According to LDA, triclinic MgMn2P2O8F2 [P1] has a largest spin moment on one atom of 3.601 μB.
According to r2SCAN, monoclinic Bi2Sb4Se4Te5 [Cm] (remark: doubtful: it includes the strain energy of another functional's geometry) has a formation energy of -0.2 eV/atom.
At the r2SCAN+SOC level, Zr substituting for Cu (site 2 of 2) in Cu3SbS4 [Pmn21] (1 in 12) shows a density of states within about 0.4 eV of the Fermi level of 0.392 states/eV per atom.
According to r2SCAN, a substitutional vanadium impurity at the molybdenum site in orthorhombic molybdenum nickel silicide (MoNi2Si3) [Pmc21] (1-in-4 replacement) has a substitution energy of 0.1 eV.
At the LDA level, a neutral vacancy on the phosphorus sublattice in triclinic Y3PO3 [P-1] (28-site supercell, all Δμ = 0 relative to the elemental phases) (remark: doubtful: it includes the strain energy of another functional's geometry) shows a formation energy of 4.1 eV.
At the mBEEF level, a (100)-oriented surface of tetragonal yttrium manganese boride (YMn2B2) [I4/mmm] (6.9-Å-thick slab) (remark: doubtful: it includes the strain energy of another functional's geometry) shows a surface energy of 1.8 J/m2.
At the HSE12s level, an orthorhombic Al5NP3As(100) slab [Imm2] (7.5-Å-thick slab) shows an ionization energy of 5.7 eV.
According to r2SCAN+SOC, a (001)-oriented surface of tetragonal palladium telluride (Pd4Te) [P-421c] (8.6-Å-thick slab) has a work function of 4.7 eV.
At the rev-vdW-DF2 level, monoclinic zirconium titanium selenide (Zr3TiSe12) [Cm] shows a computed band gap of 0.0 eV.
At the PBEsol level, a neutral antimony-on-bismuth antisite (site 1 of 3) in monoclinic bismuth antimonide (Bi5Sb7) [Cm] (36-atom supercell, Bi-rich conditions) shows a formation energy of 0.0 eV.
According to LDA, a tetragonal Sc-Fe-In compound Sc2FeIn(110) slab [P4/mmm] (9.0-Å-thick slab) (remark: doubtful) has a work function of 4.2 eV.
At the MACE-MPA-0 (machine-learned potential) level, tetragonal sodium gallium telluride (NaGaTe2) [I-42d] shows a shear modulus (Hill average) of 7.26 GPa, a Young's modulus (Hill average) of 19.45 GPa, an elastic constant C11 of 40.33 GPa, an elastic constant C12 of 13.52 GPa, an elastic constant C13 of 16.59 GPa and an elastic constant C33 of 19.38 GPa.
According to HSE06, a neutral Li vacancy in K3LiIrO4 [C2/c] (36-atom cell, from the pure elements) (remark: doubtful: it includes the strain energy of another functional's geometry) has a formation energy of 3.8 eV.
At the PBEsol level, a (100)-oriented surface of tetragonal magnesium nickel silicide (MgNi2Si2) [I4/mmm] (7.6-Å-thick slab) shows a work function of 4.7 eV.
According to PBEsol+DMFT, a substitutional magnesium impurity at the manganese site in Heusler Co2MnGa [Fm-3m] (1-in-8 replacement) has a largest lasting moment of a d shell in the paramagnet of 3.307 μB and a largest instantaneous moment of a d shell of 3.519 μB.
According to AM05, the (100) surface of La2Ag2O5 [C2/m] (6.1 Å film) has a surface energy of 0.6 J/m2.
At the rVV10 level, a 2D form of monoclinic BiSb2GaTe6 [Cm] (3 ML) (remark: doubtful) shows an ionization energy of 5.0 eV.
At the PBEsol level, triclinic ZnCd3Ga2N2O4 [P1] shows a formation energy of -1.0 eV/atom.
At the PBEsol level, an orthorhombic Fr-Pb-Bi compound FrPbBi(100) slab [Imm2] (10.3-Å-thick slab) shows an electron affinity of 2.8 eV.
At the r2SCAN level, a hexagonal Sr-Hg compound SrHg3(0001) slab [P63/mmc] (5.1-Å-thick slab) shows a density of states within about 0.2 eV of the Fermi level of 0.820 states/eV per atom.
At the SevenNet-0 (machine-learned potential) level, a neutral lanthanum-on-calcium antisite in tetragonal calcium lanthanum telluride (CaLa4Te5) [I4/mmm] (50-site supercell, all Δμ = 0 relative to the elemental phases) shows a formation energy of 0.2 eV.
At the r2SCAN level, Ba2Au3AgGa4 [C222] shows a density of states within about 0.4 eV of the Fermi level of 0.512 states/eV per atom.
According to TASK, a tetragonal CuBO2(110) slab [I-42d] (15.2-Å-thick slab) has an ionization energy of 4.1 eV.
According to PBEsol, a (100)-oriented surface of tetragonal cadmium mercury telluride (CdHg2Te3) [I-4m2] (9.2-Å-thick slab) has an electron affinity of 4.2 eV.